First-principles data

Compound & Case & Theory & Remark & Result \\
\hline
amorphous In-Ga oxide (In:Ga = 1:2) & O atom (bonded to 3 Ga; 2.76 Å from the defect) at an O vacancy (charge 0; the missing O was bonded to 2 In and 1 Ga; nearest metals Ga at 1.6 Å, In at 1.7 Å, In at 2.7 Å, In at 2.9 Å and Ga at 3.4 Å) & r²SCAN & not checked against measurements; a learned potential made the glass; with the core hole its sign may differ & O 1s binding energy shift without final-state effects, relative to the O average in the defect-free film -0.03 eV; O 1s binding energy shift in the initial-state approximation, relative to the same atom without the defect -0.27 eV \\
a-In-Zn-O (cation ratio In:Zn = 1:3) & O atom (bonded to 4 Zn; 3.77 Å from the defect) at interstitial H (charge +1; as a hydroxyl; nearest metals Zn at 2.4 Å, Zn at 2.4 Å, Zn at 2.6 Å, Zn at 2.6 Å and In at 2.6 Å) & r²SCAN & not checked against measurements; a learned potential made the glass; without the cell's charged background, about 0.2 eV higher per unit of positive charge; with the core hole its sign may differ & O 1s binding energy shift without final-state effects, relative to the O average in the defect-free film 0.09 eV; O 1s binding energy shift in the initial-state approximation, relative to the same atom without the defect 0.10 eV \\
amorphous In-Zn oxide (In:Zn = 2:1) & O atom (bonded to 2 In and 2 Zn; 3.06 Å from the defect) at interstitial H (charge -1; as H on metal; nearest metals Zn at 1.6 Å, Zn at 2.2 Å, Zn at 2.7 Å, In at 2.8 Å and Zn at 3.0 Å) & r²SCAN & not checked against measurements; a learned potential made the glass; usually not the lowest form at this charge; includes a lasting rearrangement of the glass; without the cell's charged background, about 0.2 eV higher per unit of positive charge; with the core hole its sign may differ & O 1s binding energy shift without final-state effects, relative to the O average in the defect-free film 0.33 eV; O 1s binding energy shift in the initial-state approximation, relative to the same atom without the defect 0.07 eV \\
non-crystalline In–Ga–Zn oxide with [In]:[Ga]:[Zn] = 1:1:4 & O atom (bonded to 1 In, 1 Ga and 2 Zn; 3.25 Å from the defect) at an O vacancy holding one H (charge +1; as H on metal; the missing O was bonded to 1 In and 3 Zn; nearest metals Zn at 1.8 Å, Zn at 1.8 Å, Zn at 2.0 Å, In at 2.4 Å and Ga at 3.6 Å) & r²SCAN & not checked against measurements; a learned potential made the glass; without the cell's charged background, about 0.2 eV higher per unit of positive charge; with the core hole its sign may differ & O 1s binding energy shift without final-state effects, relative to the O average in the defect-free film 0.77 eV; O 1s binding energy shift in the initial-state approximation, relative to the same atom without the defect 0.27 eV \\
non-crystalline In–Ga–Zn oxide with [In]:[Ga]:[Zn] = 3:2:1 & O atom (bonded to 3 In and 1 Zn; 2.45 Å from the defect) at an O vacancy holding one H (charge -1; as H on metal; the missing O was bonded to 1 In, 1 Ga and 2 Zn; nearest metals Ga at 1.8 Å, Zn at 1.8 Å, In at 2.4 Å, Zn at 2.4 Å and Ga at 2.6 Å) & r²SCAN & not checked against measurements; a learned potential made the glass; it may ionize in a larger cell; metals trap two of the electrons, and in HSE06 such forms are almost never as stable as charge +1; without the cell's charged background, about 0.2 eV higher per unit of positive charge; with the core hole its sign may differ & O 1s binding energy shift without final-state effects, relative to the O average in the defect-free film 0.20 eV; O 1s binding energy shift in the initial-state approximation, relative to the same atom without the defect 0.27 eV \\
non-crystalline In–Ga–Zn oxide with [In]:[Ga]:[Zn] = 2:1:3 & O atom (bonded to 1 In, 1 Ga and 1 Zn; to 1 In, 1 Ga and 2 Zn without the defect; 3.36 Å from the defect) at an O vacancy (charge +2; the missing O was bonded to 2 In and 1 Zn; nearest metals Zn at 2.3 Å, In at 2.3 Å, In at 2.8 Å, In at 3.1 Å and In at 3.2 Å) & r²SCAN & not checked against measurements; a learned potential made the glass; without the cell's charged background, about 0.2 eV higher per unit of positive charge; with the core hole its sign may differ & O 1s binding energy shift without final-state effects, relative to the O average in the defect-free film 0.45 eV; O 1s binding energy shift in the initial-state approximation, relative to the same atom without the defect -0.13 eV \\
amorphous In-Ga-Zn oxide (In:Ga:Zn = 2:3:1) & O atom (of a hydroxyl; neighbours In at 2.19 Å (which has 6 O), In at 2.20 Å (6 O), In at 2.32 Å (5 O); H at 1.005 Å; 1.01 Å from the defect) at interstitial H (charge +1; as a hydroxyl; nearest metals Ga at 2.6 Å, Zn at 2.6 Å, In at 2.7 Å, In at 2.7 Å and In at 2.7 Å) & r²SCAN & not checked against measurements; a learned potential made the glass; the structure isn't a minimum in HSE06; includes a lasting rearrangement of the glass; without the cell's charged background, about 0.2 eV higher per unit of positive charge; with the core hole its sign may differ & O 1s binding energy shift without final-state effects, relative to the O average in the defect-free film 0.43 eV; O 1s binding energy shift in the initial-state approximation, relative to the same atom without the defect 0.27 eV \\
amorphous In-Ga oxide (In:Ga = 2:1) & O atom (neighbours Ga at 2.01 Å (which has 5 O), In at 2.14 Å (5 O), In at 2.15 Å (6 O), In at 2.37 Å (6 O)), defect-free, quenched sample 4 & r²SCAN & not checked against measurements; a learned potential made the glass & O 1s binding energy shift without final-state effects, relative to the O average in the defect-free film -0.04 eV \\
a-In-Ga-O (cation ratio In:Ga = 1:1) & O atom (bonded to 1 In and 2 Ga; 3.57 Å from the defect) at interstitial H (charge -1; as a hydroxyl; nearest metals In at 2.4 Å, Ga at 2.4 Å, Ga at 2.5 Å, Ga at 2.8 Å and Ga at 3.1 Å) & r²SCAN & not checked against measurements; a learned potential made the glass; it may ionize in a larger cell; metals trap two of the electrons, and in HSE06 such forms are almost never as stable as charge +1; without the cell's charged background, about 0.2 eV higher per unit of positive charge; with the core hole its sign may differ & O 1s binding energy shift without final-state effects, relative to the O average in the defect-free film 0.07 eV; O 1s binding energy shift in the initial-state approximation, relative to the same atom without the defect -0.42 eV \\
amorphous In-Ga-Zn oxide (In:Ga:Zn = 1:4:1) & O atom (bonded to 2 Ga and 1 Zn; 2.86 Å from the defect) at an O vacancy (charge +2; the missing O was bonded to 2 Ga and 2 Zn; nearest metals Ga at 2.0 Å, Zn at 2.4 Å, Ga at 2.8 Å, Zn at 2.9 Å and Zn at 3.3 Å) & r²SCAN & not checked against measurements; a learned potential made the glass; without the cell's charged background, about 0.2 eV higher per unit of positive charge; with the core hole its sign may differ & O 1s binding energy shift without final-state effects, relative to the O average in the defect-free film 0.28 eV; O 1s binding energy shift in the initial-state approximation, relative to the same atom without the defect 0.21 eV \\
a-In-Zn-O (cation ratio In:Zn = 1:5) & O atom (bonded to 1 In and 3 Zn; 3.22 Å from the defect) at an O vacancy holding one H (charge +1; as H on metal; the missing O was bonded to 4 Zn; nearest metals Zn at 1.9 Å, Zn at 2.0 Å, Zn at 2.1 Å, Zn at 3.1 Å and Zn at 3.1 Å) & r²SCAN & not checked against measurements; a learned potential made the glass; without the cell's charged background, about 0.2 eV higher per unit of positive charge; with the core hole its sign may differ & O 1s binding energy shift without final-state effects, relative to the O average in the defect-free film -0.27 eV; O 1s binding energy shift in the initial-state approximation, relative to the same atom without the defect -0.21 eV \\
non-crystalline In–Ga–Zn oxide with [In]:[Ga]:[Zn] = 2:1:2 & O atom (bonded to 1 In, 1 Ga and 2 Zn; 3.94 Å from the defect) at two interstitial H from a split H2 (charge 0; as one H on metal and a hydroxyl; the metals nearest to either H are Zn at 1.6 Å, In at 2.7 Å, In at 2.8 Å, Zn at 2.8 Å and In at 3.1 Å) & r²SCAN & not checked against measurements; a learned potential made the glass; with the core hole its sign may differ & O 1s binding energy shift without final-state effects, relative to the O average in the defect-free film 0.00 eV; O 1s binding energy shift in the initial-state approximation, relative to the same atom without the defect 0.12 eV \\
a-Ga-Zn-O (cation ratio Ga:Zn = 1:1) & O atom (bonded to 1 Ga and 2 Zn; 3.27 Å from the defect) at an O vacancy with one H 4.0 Å away (charge -1; as H on metal; the missing O was bonded to 2 Ga and 2 Zn; the metals nearest to the vacant site are Ga at 1.3 Å, Zn at 1.8 Å, Zn at 2.1 Å, Zn at 3.2 Å and Zn at 3.4 Å) & r²SCAN & not checked against measurements; a learned potential made the glass; metals trap two of the electrons; without the cell's charged background, about 0.2 eV higher per unit of positive charge; with the core hole its sign may differ & O 1s binding energy shift without final-state effects, relative to the O average in the defect-free film -0.94 eV; O 1s binding energy shift in the initial-state approximation, relative to the same atom without the defect -0.52 eV \\
a-InGaZnO$_4$ & interstitial H (charge -1) & r²SCAN & not checked against measurements; a learned potential made the glass; without the cell's charged background, about 0.2 eV higher per unit of positive charge; with the core hole its sign may differ; some sites aren't minima in HSE06; some sites include a lasting rearrangement of the glass; most sites probably have a lower form & average over 66 defect sites of the mean initial-state O 1s core-level binding-energy shift of O atoms within 4 Å of the defect, relative to the same atoms without the defect -0.12 eV; lowest of 66 per-site averages of the initial-state O 1s XPS binding energy shift for oxygen within 4 Å of the defect, with respect to the same atoms in its absence -0.26 eV; initial-state O 1s core-level shift (CLS) in binding energy, averaged over O within a 4 Å radius of the defect versus the same atoms in the pristine host, highest among 66 defect sites 0.19 eV \\
a-Ga-Zn-O (cation ratio Ga:Zn = 2:1) & O atom (bonded to 1 Ga and 3 Zn; 3.31 Å from the defect) at interstitial H (charge -1; as a hydroxyl; nearest metals Ga at 2.5 Å, Ga at 2.5 Å, Ga at 2.6 Å, Ga at 3.0 Å and Ga at 3.1 Å) & r²SCAN & not checked against measurements; a learned potential made the glass; metals trap two of the electrons; includes a lasting rearrangement of the glass; without the cell's charged background, about 0.2 eV higher per unit of positive charge; with the core hole its sign may differ & O 1s binding energy shift without final-state effects, relative to the O average in the defect-free film 0.09 eV; O 1s binding energy shift in the initial-state approximation, relative to the same atom without the defect -0.01 eV \\
a-In-Zn-O (cation ratio In:Zn = 1:1) & O atom (bonded to 3 In and 1 Zn; 3.13 Å from the defect) at an O vacancy with one H 4.1 Å away (charge -1; as H on metal; the missing O was bonded to 2 In and 2 Zn; the metals nearest to the vacant site are Zn at 1.6 Å, In at 1.8 Å, In at 2.5 Å, In at 3.1 Å and Zn at 3.3 Å) & r²SCAN & not checked against measurements; a learned potential made the glass; metals trap two of the electrons, and in HSE06 such forms are almost never as stable as charge +1; without the cell's charged background, about 0.2 eV higher per unit of positive charge; with the core hole its sign may differ & O 1s binding energy shift without final-state effects, relative to the O average in the defect-free film 0.01 eV; O 1s binding energy shift in the initial-state approximation, relative to the same atom without the defect 0.04 eV \\